Computed values

polar orthorhombic Hf0.5Zr0.5O2 (space group 29) with a cation-site Ti fraction of 12.5%, (001) film at -2% biaxial strain, one quasi-random Hf14Zr14Ti4O64 cell, single domain, axis 1 the long one and 3 along the polarization as counted from fluorite by r2SCAN+rVV10 (remark: not checked against measurements) => stiffness coefficient C44 92 GPa, stiffness coefficient C55 100 GPa, stiffness coefficient C66 148 GPa
TiCpCl3 adsorbed on Al-terminated Al3Ti(110) precovered with 8.6 Cl per nm², 1.4 nm² cell by rev-vdW-DF2 (remark: this method missed its lab check on clean surfaces; the surface itself rearranges; an adsorbed state may be short-lived; may include a further rebuilding of the surface; the layer is metastable; it binds differently on the clean surface) => coverage-induced change in adsorption energy from the clean surface (positive if weaker) 0.37 eV